According to r2SCAN, Au on the Ru site (Au_Ru) (next to 3 Ir and 9 Ru) in IrRu₃ [P6̄m2] (1 in 27) has an electronic density of states near the Fermi level (within about 0.4 eV) of 0.837 states/eV per atom.
At the MACE-MPA-0 (machine-learned potential) level, a neutral Rh vacancy (site 2 of 3) in Ca2Rh4InSb3 [P-4m2] (30-atom cell, from the pure elements) shows a ΔEf of 1.0 eV.